formula & symmetry & case & theory & remark & result \\
\hline
CaBi2O6 & P-31m & - & PET-OMAD-S (machine-learned potential) & - & bulk modulus 82 GPa \\
In$_{3}$GaSbPAs$_{2}$ & Cm & - & PBEsol & - & bulk modulus 56 GPa \\
YInSSe & R3m & - & MACE-MPA-0 (machine-learned potential) & without LO-TO splitting & highest zone-center phonon frequency 240 cm⁻¹ \\
CsAuMgTe$_{2}$ & Cmme & - & PBEsol & - & calculated band gap 1.95 eV \\
KBrCl$_{2}$ & R-3m & - & r2SCAN & - & calculated band gap 2.68 eV \\
AgLiZnTe$_{2}$ & P3m1 & - & HSE06 & - & calculated band gap 1.30 eV \\
In$_{2}$Al$_{3}$GaAs$_{4}$P$_{2}$ & Cm & - & LDA & doubtful: it includes the strain energy of another functional's geometry & energy of mixing from InAl2As2P and InGa2As2P in the P3m1 structure -3.044 meV/atom \\
FePt$_{2}$Ni & P4/mmm & - & r2SCAN & without LO-TO splitting & highest zone-center phonon frequency 230 cm⁻¹ \\
RaPdO$_{3}$ & P6$_{3}$mc & - & PET-MAD-S 1.6 (machine-learned potential) & - & shear modulus (Hill average) 31.67 GPa; Young's modulus (Hill average) 83.19 GPa; elastic constant C11 126.4 GPa; elastic constant C12 48.71 GPa; elastic constant C13 32.71 GPa; elastic constant C33 194.2 GPa \\
TaNi$_{2}$In & Fm-3m & - & LDA & - & volume 13.7 Å³ per atom \\
Ni$_{6}$Ga$_{4}$AlIn & I4/mmm & - & HSE06 & - & density of states within about 0.4 eV of the Fermi level 0.287 states/eV per atom; highest zone-centre vibration of the computed cell 262.9 cm⁻¹ \\
B7NP6 & I-4m2 & - & DD-RSH-CAM & - & calculated band gap 1.34 eV \\
PtRuCuAl & P4$_{2}$/mmc & - & optB88-vdW & - & volume 13.6 Å³ per atom \\
Ca$_{2}$Cu$_{3}$Sb & R-3m & on the lattice of Ca2Pd3Sb & PBEsol & - & resistivity at 300 K 39.8 μΩ cm \\
CuAl & Pm-3m & - & HISS & - & density of states within about 0.4 eV of the Fermi level 0.270 states/eV per atom; highest zone-centre vibration of the computed cell 316.7 cm⁻¹ \\
InCu$_{2}$Bi & Pmmn & - & PBEsol & - & lowest optical phonon at the zone centre (negative if imaginary) 39.40 cm⁻¹ \\
MgHg$_{3}$S$_{2}$Te$_{2}$ & Amm2 & - & TASK & - & hole mass (harmonic mean over directions) 0.180 m_e \\
AuNiSb$_{2}$ & P-3m1 & - & vdW-DF-C09 & - & formation energy -0.03 eV per atom \\
PtSSe & C2/m & -1.2% biaxial strain in the (100) plane & rev-vdW-DF2 & - & volume 21.3 Å³ per atom \\
beta-indium monoselenide & P6$_{3}$/mmc & +2% uniaxial strain along [1-100] & r2SCAN+D3(BJ)-ATM & - & volume 30.1 Å³ per atom \\
Zn$_{3}$Al & C2/m & -1% biaxial strain in the (010) plane & r2SCAN+D4 & doubtful: the k-mesh, or the interpolation on it, may be too coarse & energy relative to the unstrained cell 1.237 meV/atom; mean in-plane stress, positive in tension -1.190 GPa \\
CdBe$_{4}$S$_{2}$Se$_{3}$ & Imm2 & -1.5% uniaxial strain along [010] & CAM-B3LYP & - & calculated band gap 5.93 eV \\
CsHF & C2/m & +0.75% uniaxial strain along [100] & PBEsol & - & static dielectric constant 6.8 \\
BaIr & R-3m & - & r2SCAN & doubtful & Drude plasma energy (along c) 1.558 eV \\